First-principles data

r2SCAN predicts that interstitial hydrogen in amorphous indium tungsten zinc oxide (In:W:Zn = 3:1:2) (155-atom supercell, sample 2) (remark: a learned potential made the glass; not checked against measurements) has an average site energy over all O sites, referenced to the lowest-energy configuration found, q = +1 of 0.62 eV and an energy standard deviation across all O sites, charge +1 of 0.35 eV.